Within r²SCAN, TaNb2 in I4/mmm is found to have an atomic volume of 18.0 Å3/atom.
Within r2SCAN+rVV10, C22H30NiS4 in P-1 is found to have a ⟨V_Bader⟩(Ni) of 14.6 Å³, a ⟨V_Bader⟩(C) of 10.3 Å³, a ⟨V_Bader⟩(H) of 6.6 Å³ and a ⟨V_Bader⟩(S) of 23.4 Å³.
BaMg2InGe in I4mm was studied in r²SCAN, where its Mg NQCC (absolute value) equals 3.10 MHz, its position of the highest-frequency peak in the magnesium NQR spectrum equals 0.849 MHz, its principal EFG component Vzz at the In site equals 1.08 ×10²¹ V/m², its asymmetry parameter η of the In EFG tensor equals 0.00, its In NQCC (absolute value) equals 20.2 MHz and its position of the highest-frequency peak in the indium NQR spectrum equals 3.36 MHz.
YAgZn4 in P6/mmm was studied in r²SCAN, where its bulk modulus B0 equals 85 GPa.